First-principles data

(001)-oriented polar orthorhombic Hf₀.₅Zr₀.₅O₂ (space group Pca2_1) between short-circuited titanium-terminated TiN(111) electrodes (8 cation planes thick, ordered alloy, rock-salt TiN strained to fit the film, abrupt single-domain model, polarization counted from cubic fluorite, polarized from bottom to top, with one O vacancy in the outermost layer at the bottom interface, one per 79 Å², neutral cell) was studied in PBEsol with a finer k-mesh on r²SCAN+rVV10 geometries (remark: not checked against measurements; the film became distorted at an interface), where its formation energy of a vacancy with respect to O₂ at 0 K, without correction equals 5.54 eV.